DFT results

Within PBEsol on r2SCAN geometries, F on O's site (2.1 Å into the orthorhombic Hf0.5Zr0.5O2 from the electrode's outer plane that the polarization points towards; nearest its centre are F at 0.0 Å, Hf at 2.2 Å and W at 2.2 Å) in a stack of Hf0.5Zr0.5O2 (orthorhombic) between two W(001) contacts (remark: atoms' shifts narrowly missed their lab check; one small model of the interface) is found to have a defect-induced O 1s XPS binding energy shift in the initial-state approximation, averaged over 2 atoms located 3.1 Å from the center of the defect of 0.01 eV, an initial-state O 1s binding energy shift due to the defect, for a single atom 3.3 Å from the defect centre of 0.05 eV, a defect-induced Zr 3d XPS binding energy shift in the initial-state approximation, averaged over 2 atoms located 3.4 Å from the center of the defect of 0.05 eV, an initial-state W 4f binding energy shift due to the defect, for a single atom 3.5 Å from the defect centre of 0.00 eV, a defect-induced W 4f XPS binding energy shift in the initial-state approximation, averaged over 2 atoms located 3.9 Å from the center of the defect of -0.01 eV and a defect-induced O 1s XPS binding energy shift in the initial-state approximation, averaged over 2 atoms located 3.9 Å from the center of the defect of 0.06 eV.
Within PBEsol on HSE06 geometries, an O vacancy (charge 0; 5.3 Å into the amorphous Al2O3 from the interface at the C face (000-1) of 4H-SiC; nearest its centre are Al at 1.3 Å, Al at 1.9 Å and O at 2.3 Å) in a stack of Al2O3 on a 4H-SiC(0001) substrate (remark: atoms' shifts narrowly missed their lab check; one small model of the interface) is found to have an initial-state O 1s BE shift due to the defect for the atom with the highest of 3 distinct values 3.1 Å from its center of -0.08 eV, an initial-state O 1s binding energy shift due to the defect, for a single atom 3.4 Å from the defect centre of -0.55 eV, an initial-state O 1s binding energy shift due to the defect, for a single atom 3.5 Å from the defect centre of -0.08 eV, an initial-state O 1s binding energy shift due to the defect, for a single atom 3.6 Å from the defect centre of -0.10 eV and an initial-state Al 2p binding energy shift due to the defect, for a single atom 3.6 Å from the defect centre of -0.19 eV.
Within PBEsol on HSE06 geometries, Ti on Ga's site with added H (charge +2; 2.7 Å into the amorphous InGa3Zn2O8 from the interface; nearest its centre are O at 1.1 Å, H at 1.4 Å and Ti at 1.4 Å) in a stack of HfO2 on InGa3Zn2O8 (both amorphous) (remark: atoms' shifts narrowly missed their lab check; one small model of the interface; includes a wider rearrangement of the stack) is found to have an initial-state O 1s binding energy shift due to the defect, for a single atom 3.4 Å from the defect centre of 0.33 eV, an initial-state In 3d binding energy shift due to the defect, for a single atom 3.4 Å from the defect centre of 0.12 eV, an initial-state O 1s binding energy shift due to the defect, for a single atom 3.5 Å from the defect centre of -0.01 eV, an initial-state Ga 2p binding energy shift due to the defect, for a single atom 3.7 Å from the defect centre of 0.12 eV and an initial-state Zn 2p binding energy shift due to the defect, for a single atom 4.6 Å from the defect centre of -0.03 eV.
Within PBEsol on HSE06 geometries, an As dangling bond (backed by two Ga and one Al) (charge -1; 0.7 Å into the GaAs from the interface; nearest its centre are As at 0.0 Å, Ga at 2.4 Å and Ga at 2.4 Å) in a stack of Al2O3-covered, arsenic-terminated GaAs(001) (remark: atoms' shifts narrowly missed their lab check; one small model of the interface) is found to have an initial-state O 1s binding energy shift due to the defect, for a single atom 3.6 Å from the defect centre of -0.26 eV, an initial-state Al 2p binding energy shift due to the defect, for a single atom 3.7 Å from the defect centre of -0.16 eV, a defect-induced initial-state O 1s binding-energy shift for one atom 3.8 Å from the defect center (lower-valued of 2 site types at that distance) of -0.36 eV, a defect-induced O 1s BE shift without final-state effects (one atom 3.8 Å from the defect center, higher signed value of the 2 site types there) of -0.27 eV, a defect-induced initial-state As 3d binding-energy shift for one atom 4.0 Å from the defect center (lower-valued of 2 site types at that distance) of -0.26 eV and a defect-induced As 3d BE shift without final-state effects (one atom 4.0 Å from the defect center, higher signed value of the 2 site types there) of -0.16 eV.
Within PBEsol on HSE06 geometries, an O vacancy (charge +2; 3.5 Å into the amorphous Al2O3 from the interface; nearest its centre are O at 1.9 Å, Al at 1.9 Å and Al at 2.0 Å) in a stack of Al2O3 layer on the (001) surface of germanium (remark: atoms' shifts narrowly missed their lab check; one small model of the interface; includes a wider rearrangement of the stack) is found to have a defect-induced O 1s BE shift without final-state effects (one atom 2.7 Å from the defect center, higher signed value of the 2 site types there) of 1.36 eV, an initial-state Al 2p binding energy shift due to the defect, for a single atom 2.8 Å from the defect centre of 0.87 eV, an initial-state O 1s binding energy shift due to the defect, for a single atom 3.1 Å from the defect centre of 0.88 eV, an initial-state O 1s binding energy shift due to the defect, for a single atom 3.2 Å from the defect centre of -1.37 eV, an initial-state O 1s binding energy shift due to the defect, for a single atom 3.4 Å from the defect centre of 0.65 eV and an initial-state Al 2p binding energy shift due to the defect, for a single atom 3.5 Å from the defect centre of 0.62 eV.
Within PBEsol on HSE06+D3(BJ) geometries, an O dangling bond (backed by two Hf) (charge -1; 1.2 Å into the amorphous HfO2 from the interface; nearest its centre are O at 0.0 Å, Hf at 2.0 Å and Hf at 2.0 Å) in a stack of single-layer MoS2 with an amorphous HfO2 overlayer (remark: atoms' shifts narrowly missed their lab check; one small model of the interface) is found to have an initial-state O 1s binding energy shift due to the defect, for a single atom 2.8 Å from the defect centre of -0.29 eV, an initial-state S 2p binding energy shift due to the defect, for a single atom 3.0 Å from the defect centre of -0.29 eV, an initial-state O 1s binding energy shift due to the defect, for a single atom 3.1 Å from the defect centre of -0.26 eV, an initial-state O 1s binding energy shift due to the defect, for a single atom 3.2 Å from the defect centre of -0.25 eV, an initial-state S 2p binding energy shift due to the defect, for a single atom 3.5 Å from the defect centre of -0.18 eV and an initial-state S 2p binding energy shift due to the defect, for a single atom 3.6 Å from the defect centre of -0.15 eV.
Within PBEsol on HSE06 geometries, an O vacancy with 2 La in place of 2 Hf beside it (charge +2; 1.5 Å into the amorphous HfO2 from the interface; nearest its centre are La at 1.7 Å, La at 1.7 Å and O at 2.1 Å) in a stack of HfO2 on In2O3 (both amorphous) (remark: atoms' shifts narrowly missed their lab check; one small model of the interface; includes a wider rearrangement of the stack) is found to have an initial-state O 1s binding energy shift due to the defect, for a single atom 4.2 Å from the defect centre of 0.05 eV.
A Si dangling bond (backed by three Si) with P in place of the Si (charge 0; 0.7 Å into the Si from the interface; nearest its centre are P at 0.0 Å, Si at 2.3 Å and Si at 2.3 Å) in a stack of Al2O3 layer on the (001) surface of silicon was studied in PBEsol on HSE06 geometries (remark: atoms' shifts narrowly missed their lab check; one small model of the interface), where its initial-state O 1s binding energy shift due to the defect, for a single atom 3.4 Å from the defect centre equals -0.06 eV, its defect-induced Si 2p XPS binding energy shift in the initial-state approximation, averaged over 2 atoms located 3.5 Å from the center of the defect equals 0.01 eV, its initial-state Si 2p binding energy shift due to the defect, for a single atom 3.8 Å from the defect centre equals 0.05 eV, its defect-induced Si 2p XPS binding energy shift in the initial-state approximation, averaged over 2 atoms located 3.9 Å from the center of the defect equals 0.02 eV, its defect-induced initial-state Si 2p binding-energy shift for one atom 4.0 Å from the defect center (lower-valued of 2 site types at that distance) equals 0.00 eV and its mean defect-induced chemical shift of the silicon 2p binding energy (initial state, 2 atoms, higher-valued of 2 environments at 4.0 Å from the defect centre) equals 0.08 eV.
An O vacancy (charge 0; 4.3 Å into the amorphous SiO2 from the interface; nearest its centre are Si at 1.2 Å, Si at 1.3 Å and O at 2.2 Å) in a stack of SiO2 film on the GaN(1-100) substrate was studied in PBEsol on HSE06 geometries (remark: atoms' shifts narrowly missed their lab check; one small model of the interface), where its initial-state O 1s binding energy shift due to the defect, for a single atom 3.0 Å from the defect centre equals -0.01 eV, its initial-state Si 2p binding energy shift due to the defect, for a single atom 3.2 Å from the defect centre equals -0.05 eV, its initial-state O 1s binding energy shift due to the defect, for a single atom 3.3 Å from the defect centre equals -0.03 eV, its initial-state Si 2p binding energy shift due to the defect, for a single atom 3.4 Å from the defect centre equals 0.02 eV, its defect-induced ΔE_B(Si 2p) (initial state, averaged over 2 atoms 3.5 Å from the defect center, lower of 2 distinct values there) equals -0.05 eV and its defect-induced Si 2p BE shift without final-state effects (one atom 3.5 Å from the defect center, higher signed value of the 2 site types there) equals 0.02 eV.
Within PBEsol on HSE06 geometries, an O vacancy (charge 0; 3.0 Å into the amorphous Al2O3 from the interface; nearest its centre are Al at 1.6 Å, Al at 1.8 Å and Al at 2.1 Å) in a stack of ZrO2 on Al2O3 (both amorphous) (remark: atoms' shifts narrowly missed their lab check; one small model of the interface) is found to have an initial-state O 1s binding energy shift due to the defect, for a single atom 3.3 Å from the defect centre of -0.17 eV, an initial-state Al 2p binding energy shift due to the defect, for a single atom 3.3 Å from the defect centre of 0.04 eV, an initial-state O 1s binding energy shift due to the defect, for a single atom 3.4 Å from the defect centre of 0.00 eV and an initial-state Al 2p binding energy shift due to the defect, for a single atom 3.4 Å from the defect centre of 0.02 eV.
Within PBEsol on HSE06 geometries, interstitial C (charge +2; 1.6 Å into the amorphous SiO2 from the interface; nearest its centre are C at 0.0 Å, O at 1.1 Å and C at 1.3 Å) in a stack of SiO2 on a 4H-SiC(1-100) substrate (remark: atoms' shifts narrowly missed their lab check; one small model of the interface; includes a wider rearrangement of the stack; atoms move off their sites) is found to have an initial-state O 1s binding energy shift due to the defect, for a single atom 1.1 Å from the defect centre of 2.42 eV, an initial-state C 1s binding energy shift due to the defect, for a single atom 1.3 Å from the defect centre of -0.47 eV, an initial-state Si 2p binding energy shift due to the defect, for a single atom 2.6 Å from the defect centre of 0.86 eV, an initial-state O 1s binding energy shift due to the defect, for a single atom 2.8 Å from the defect centre of 1.00 eV, an initial-state Si 2p binding energy shift due to the defect, for a single atom 2.8 Å from the defect centre of 0.75 eV and an initial-state O 1s core-electron binding energy shift (ΔCEBE) induced by the defect on one atom lying 2.9 Å from its centre, the 3rd of 3 classes at that radius from highest to lowest value of 0.57 eV.
Within PBEsol on r2SCAN geometries, interstitial H (1.8 Å into the monoclinic HfO2(001) from the electrode's outer plane; nearest its centre are H at 0.0 Å, Ti at 2.0 Å and Hf at 2.1 Å) in a stack of Ti3AlC(001)/monoclinic HfO2(001)/Ti3AlC(001) (remark: atoms' shifts narrowly missed their lab check; one small model of the interface; the stack's own moments are left out) is found to have an initial-state O 1s binding energy shift due to the defect, for a single atom 3.7 Å from the defect centre of -0.12 eV and a defect-induced Hf 4f XPS binding energy shift in the initial-state approximation, averaged over 2 atoms located 3.7 Å from the center of the defect of -0.04 eV.
A Ge dangling bond (backed by three O) with P in place of the Ge (charge 0; 5.1 Å into the amorphous GeO2 from the interface; nearest its centre are P at 0.0 Å, O at 1.6 Å and O at 1.6 Å) in a stack of nitrided GeO2 film on the Ge(001) substrate was studied in PBEsol on HSE06 geometries (remark: atoms' shifts narrowly missed their lab check; one small model of the interface), where its initial-state O 1s binding energy shift due to the defect, for a single atom 4.0 Å from the defect centre equals 0.05 eV and its initial-state N 1s binding energy shift due to the defect, for a single atom 4.1 Å from the defect centre equals 0.03 eV.
A Se vacancy (charge -2; 1.6 Å into the monolayer WSe2 from the interface; nearest its centre are W at 2.4 Å, W at 2.4 Å and W at 2.6 Å) in a stack of single-layer WSe2 with an amorphous HfO2 overlayer was studied in PBEsol on HSE06+D3(BJ) geometries (remark: atoms' shifts narrowly missed their lab check; one small model of the interface), where its initial-state O 1s binding energy shift due to the defect, for a single atom 4.2 Å from the defect centre equals -0.19 eV.
Within PBEsol on HSE06 geometries, an O vacancy (charge +2; 0.2 Å into the amorphous InGaZnO4 from the interface; nearest its centre are O at 1.7 Å, Al at 2.1 Å and Zn at 2.3 Å) in a stack of amorphous Al2O3 on amorphous InGaZnO4 (remark: atoms' shifts narrowly missed their lab check; one small model of the interface; includes a wider rearrangement of the stack) is found to have a defect-induced O 1s XPS binding energy shift in the initial-state approximation, averaged over 2 atoms located 2.8 Å from the center of the defect of 0.43 eV, an initial-state O 1s core-electron binding energy shift (ΔCEBE) induced by the defect on one atom lying 2.9 Å from its centre, the 3rd of 3 classes at that radius from highest to lowest value of 0.39 eV, a defect-induced initial-state O 1s binding-energy shift for one atom 2.9 Å from the defect center (2nd highest value among 3 site types at that distance) of 0.48 eV, an initial-state O 1s BE shift due to the defect for the atom with the highest of 3 distinct values 2.9 Å from its center of 0.63 eV, an initial-state Al 2p binding energy shift due to the defect, for a single atom 3.0 Å from the defect centre of 0.32 eV and an initial-state O 1s binding energy shift due to the defect, for a single atom 3.3 Å from the defect centre of 0.36 eV.
Within PBEsol on r2SCAN geometries, Ta on Al's site (2.4 Å into the amorphous Al2O3 from the electrode's outer plane; nearest its centre are Ta at 0.0 Å, O at 1.9 Å and O at 1.9 Å) in a stack of TaN(001)/a-Al2O3/TaN(001) (+4.8 O/nm²) (remark: atoms' shifts narrowly missed their lab check; one small model of the interface; the stack has a lower, rebuilt form) is found to have a defect-induced O 1s XPS binding energy shift in the initial-state approximation, averaged over 2 atoms located 1.9 Å from the center of the defect of 0.60 eV, an initial-state O 1s binding energy shift due to the defect, for a single atom 2.0 Å from the defect centre of 0.40 eV, an initial-state N 1s binding energy shift due to the defect, for a single atom 2.2 Å from the defect centre of -0.09 eV, an initial-state O 1s core-electron binding energy shift (ΔCEBE) induced by the defect on one atom lying 2.3 Å from its centre, the 3rd of 3 classes at that radius from highest to lowest value of -0.29 eV, a defect-induced initial-state O 1s binding-energy shift for one atom 2.3 Å from the defect center (2nd highest value among 3 site types at that distance) of 0.42 eV and an initial-state O 1s BE shift due to the defect for the atom with the highest of 3 distinct values 2.3 Å from its center of 0.57 eV.
Within PBEsol on HSE06 geometries, an O vacancy with added NH (charge +6; 0.7 Å into the amorphous In3GaZn2O8 from the interface; nearest its centre are H at 1.2 Å, N at 1.2 Å and O at 1.3 Å) in a stack of HfO2 on In3GaZn2O8 (both amorphous) (remark: atoms' shifts narrowly missed their lab check; one small model of the interface; includes a wider rearrangement of the stack; atoms move off their sites; the passivant doesn't stay bonded at the defect; a lower structure may be missing) is found to have an initial-state O 1s binding energy shift due to the defect, for a single atom 2.9 Å from the defect centre of 1.48 eV, an initial-state Zn 2p binding energy shift due to the defect, for a single atom 3.0 Å from the defect centre of 1.30 eV, an initial-state O 1s binding energy shift due to the defect, for a single atom 3.0 Å from the defect centre of 1.45 eV, an initial-state In 3d binding energy shift due to the defect, for a single atom 3.2 Å from the defect centre of 1.39 eV, an initial-state O 1s binding energy shift due to the defect, for a single atom 3.2 Å from the defect centre of 1.12 eV and an initial-state Hf 4f binding energy shift due to the defect, for a single atom 3.3 Å from the defect centre of 0.91 eV.
An O vacancy (charge +2; 0.6 Å into the amorphous SiO2 from the interface; nearest its centre are O at 1.5 Å, O at 2.0 Å and Si at 2.2 Å) in a stack of orthorhombic-phase (100) Hf0.5Zr0.5O2 on top of a-SiO2 was studied in PBEsol on HSE06 geometries (remark: atoms' shifts narrowly missed their lab check; one small model of the interface; the alloy is an ordered stand-in; includes a wider rearrangement of the stack; atoms move off their sites), where its initial-state O 1s binding energy shift due to the defect, for a single atom 2.7 Å from the defect centre equals 0.55 eV, its initial-state Si 2p binding energy shift due to the defect, for a single atom 2.7 Å from the defect centre equals 0.23 eV, its initial-state O 1s binding energy shift due to the defect, for a single atom 3.0 Å from the defect centre equals 0.18 eV, its initial-state O 1s binding energy shift due to the defect, for a single atom 3.1 Å from the defect centre equals 0.47 eV, its initial-state Si 2p binding energy shift due to the defect, for a single atom 3.2 Å from the defect centre equals 0.21 eV and its defect-induced initial-state O 1s binding-energy shift for one atom 3.3 Å from the defect center (lower-valued of 2 site types at that distance) equals 0.10 eV.
Within PBEsol on HSE06 geometries, an O vacancy with added Cl (charge +1; 3.3 Å into the amorphous InGaZnO4 from the interface; nearest its centre are Cl at 0.0 Å, Zn at 2.4 Å and Ga at 2.4 Å) in a stack of amorphous SiO2 on amorphous InGaZnO4 (remark: atoms' shifts narrowly missed their lab check; one small model of the interface; includes a wider rearrangement of the stack) is found to have a defect-induced O 1s BE shift without final-state effects (one atom 3.3 Å from the defect center, higher signed value of the 2 site types there) of 0.33 eV, an initial-state Si 2p binding energy shift due to the defect, for a single atom 3.4 Å from the defect centre of 0.38 eV, an initial-state O 1s binding energy shift due to the defect, for a single atom 3.4 Å from the defect centre of 0.07 eV and an initial-state Zn 2p binding energy shift due to the defect, for a single atom 3.4 Å from the defect centre of -0.02 eV.